According to LDA, the neutral Si vacancy in willemite-II silicon nitride in #220 (28-site supercell, μ_Si at the Si-rich limit) (remark: doubtful: it includes the strain energy of another functional's geometry) has an energy of formation of 11.30 eV.
At the PBE level, the neutral Co vacancy in CoNiSi4 in #166 (relative to the pure elements, supercell of 24 atoms) shows an energy of formation of 2.93 eV.